Simulation summary

r2SCAN + SOC predicts that holes in orthorhombic CsPO₃ in Pnma (remark: The holes are so heavy that they may hop rather than move in bands, which the calculation assumes) has a 300 K Seebeck coefficient when doped to 1e+18 carriers per cubic centimeter of 746 μV K⁻¹, a 300 K Seebeck coefficient when doped to 1e+19 carriers per cubic centimeter of 548 μV K⁻¹, a 300 K Seebeck coefficient when doped to 1e+20 carriers per cubic centimeter of 352 μV K⁻¹ and a 300 K Seebeck coefficient when doped to 1e+21 carriers per cubic centimeter of 168 μV K⁻¹. r2SCAN+rVV10 predicts that monoclinic BaSnTe₂ in P2₁/c (absolute temperature 300 K) has an intragrain lattice thermal conductivity along a for a grain size of 100 nm of 0.88 W m⁻¹ K⁻¹, a grain-interior phonon thermal conductivity parallel to b at 100 nm grain size of 0.51 W m⁻¹ K⁻¹ and a c-axis lattice thermal conductivity of a single 100 nm grain of 1.2 W m⁻¹ K⁻¹. r²SCAN gives tetragonal CsAgF₃ in I4/mcm an E_f of -2.08 eV per atom. r²SCAN predicts that trigonal BaRhSbO₆ in P312 (absolute temperature 300 K) has a median vg (heat carriers, highest-κ direction) of 1.9 km s⁻¹ and a κ-weighted median phonon lifetime for transport along the most conductive direction of 9.0 ps.